{"compound": "Ba2CaWO6", "space_group": "I4/m", "system": "at 300 K", "method": "r2SCAN", "lattice heat conductivity [W/m-K]": 1.5, "lattice thermal conductivity κ_l in the absence of isotopic disorder [W/m-K]": 1.5, "phonon thermal conductivity for a grain size of 100 nm [W/m-K]": 1.4, "phonon thermal diffusivity [mm²/s]": 0.64, "constant-volume heat capacity [MJ/(m³ K)]": 2.28, "heat-capacity-weighted anharmonic phonon linewidth as a percentage of frequency": 5.0}
{"compound": "V2Mg2O7", "space_group": "#15", "method": "r2SCAN", "square root of the per-axis mean-square displacement (MSD) of Mg at 0 K [Å]": 0.052, "square root of the per-axis mean-square displacement (MSD) of V at 0 K [Å]": 0.041, "square root of the per-axis mean-square displacement (MSD) of O at 0 K [Å]": 0.064}
{"compound": "EuI2", "space_group": "#14", "method": "r2SCAN+rVV10", "square root of the per-axis mean-square displacement (MSD) of Eu at 0 K [Å]": 0.043, "square root of the per-axis mean-square displacement (MSD) of I at 0 K [Å]": 0.048}
{"compound": "GeSi7O16", "space_group": "P3121", "system": "holes", "method": "r2SCAN + SOC", "remark": "The holes are so heavy that they may hop rather than move in bands, which the calculation assumes", "S (600 K, doping 1e+18 cm⁻³) [μV/K]": 848, "S (600 K, doping 1e+19 cm⁻³) [μV/K]": 650, "S (600 K, doping 1e+20 cm⁻³) [μV/K]": 452, "S (600 K, doping 1e+21 cm⁻³) [μV/K]": 258}
{"compound": "MoMnLaCaO6", "space_group": "#7", "method": "r2SCAN+U", "specific heat capacity at constant volume c_V (T = 298 K) [J g⁻¹ K⁻¹]": 0.476}
{"compound": "Ga2Mg2BaN4", "space_group": "#8", "method": "r2SCAN", "remark": "signs depend on the cell's orientation", "d31 [pC/N]": 0.6, "d32 [pC/N]": -2.2, "d33 [pC/N]": 1.7, "d35 [pC/N]": 0.2}
{"compound": "B2AsP", "space_group": "P-4m2", "system": "at 300 K", "method": "r2SCAN", "ω at 50% κ_ph accumulation [cm⁻¹]": 149, "ω at 90% κ_ph accumulation [cm⁻¹]": 240}
{"compound": "IrAlBr6", "space_group": "#5", "method": "r2SCAN+rVV10", "vibrational free energy F_vib at T = 50 K [meV per atom]": 28, "vibrational free energy F_vib at T = 100 K [meV per atom]": 23, "vibrational free energy F_vib at T = 200 K [meV per atom]": 2, "vibrational free energy F_vib at T = 298 K [meV per atom]": -31, "vibrational free energy F_vib at T = 600 K [meV per atom]": -175, "vibrational free energy F_vib at T = 1000 K [meV per atom]": -424}
{"compound": "CoGaCrO4", "space_group": "P4122", "method": "r2SCAN+U and HSE06", "position of the strongest infrared absorption band [cm⁻¹]": 447, "integrated intensity of the strongest infrared absorption band [km/mol]": 1357, "infrared intensity sum [km/mol]": 4609, "maximum polar-mode LO frequency ω_LO [cm⁻¹]": 699}
{"compound": "Al15YEr4", "space_group": "#166", "method": "r2SCAN", "high-energy cut-off of the phonon spectrum [meV]": 40}
{"compound": "AlGaIn2Te4", "space_group": "#5", "system": "electrons as charge carriers", "method": "r2SCAN + SOC", "remark": "The undoped crystal's own electrons and holes change the coefficient by 10 μV/K or more up to 10¹⁹ per cm³ at 600 K and up to 10¹⁹ at 900 K, and the second set's often at heavier doping and lower temperature too. Those values hang on the gap, and on giving electrons and holes the same relaxation time. r2SCAN usually makes a gap too narrow. HSE06 gives these bands a gap of 0.70 eV", "S (600 K, doping 1e+18 cm⁻³) [μV/K]": -364, "S (600 K, doping 1e+19 cm⁻³) [μV/K]": -455, "S (600 K, doping 1e+20 cm⁻³) [μV/K]": -275, "S (600 K, doping 1e+21 cm⁻³) [μV/K]": -92}
{"compound": "Mo2VInO8", "space_group": "#164", "method": "r2SCAN+U", "remark": "has imaginary modes; without LO-TO splitting", "top zone-centre optical mode [cm⁻¹]": 957}
{"compound": "Cr4ZnCuS8", "space_group": "#216", "method": "r2SCAN", "average self-force constant of Cu [N/m]": 85, "average self-force constant of Zn [N/m]": 110, "average self-force constant of Cr [N/m]": 171, "average self-force constant of S [N/m]": 150}
{"compound": "BaSi4O9", "space_group": "#188", "method": "r2SCAN", "slope of the CB edge energy vs. temperature at T = 300 K in a fixed cell [meV/K]": -0.28, "fixed-lattice zero-point renormalisation of the conduction band edge [meV]": -221, "electron–phonon renormalisation of the conduction band minimum at 300 K with fixed lattice parameters [meV]": -269}
{"compound": "TaTiNiO6", "space_group": "#102", "method": "r2SCAN+U", "remark": "without LO-TO splitting", "top zone-centre optical mode [cm⁻¹]": 823}
{"compound": "NiCuP2O7", "space_group": "#5", "method": "r2SCAN+U", "average self-force constant of Cu [N/m]": 148, "average self-force constant of Ni [N/m]": 206, "average self-force constant of P [N/m]": 991, "average self-force constant of O [N/m]": 369}